Task: estimate the DFT (r2SCAN) result for S replacing Al at the coincidence heterointerface of RuAl(110) and the N-terminated (111) face of TiN (substituting on the most open Al site, one solute atom per 1.64 nm², matched at 13:21 surface cells, rotated by 11.3°, TiN strained by 1.7% and -1.2%) (remark: not checked against measurements; an idealized interface, with no sites tried inside the TiN).
Answer: segregation energy relative to a substitutional site in bulk RuAl (negative = favorable segregation) 0.36 eV

Task: estimate the DFT (r2SCAN) result for substitutional Ru on the Al sublattice at the Σ7 (321)/[-111] STGB in CsCl-type RuAl (on an Al site 2.8 Å from the boundary plane, one antisite atom per 1.00 nm²) (remark: not checked against measurements).
Answer: segregation energy relative to a substitutional site in bulk RuAl (negative = favorable segregation) 0.00 eV

Q: What does DFT-PBEsol give for Cl substituting for Ru at the metastable form of the coincidence interface of RuAl(110) with O-terminated α-quartz SiO2(0001) (one solute atom per 1.26 nm², matched at 10:6 surface cells, rotated by 0°, SiO2 strained by 1.1% and -1%) (remark: not checked against measurements; an idealized interface, with no sites tried inside the SiO2; the partner has distorted; the clean interface may be only metastable; a lower, rearranged form isn't counted; the interface was relaxed in a higher electronic state; the solute relaxes over 1 Å off that site)?
A: The E_seg at the most stable segregation site, relative to a substitutional site in bulk RuAl (negative if bound) is -4.41 eV.

Task: estimate the DFT (r2SCAN) result for Ru substituting for Al at the coincidence interface of RuAl(110) with Si-terminated 3C-SiC(111) (one antisite atom per 1.64 nm², matched at 13:20 surface cells, rotated by 16.1°, SiC strained by 0.8% and -1.3%) (remark: not checked against measurements; an idealized interface, with no sites tried inside the SiC; the host has moments that may be an artifact).
Answer: E_seg at the most stable segregation site, relative to a substitutional site in bulk RuAl (negative if bound) -0.56 eV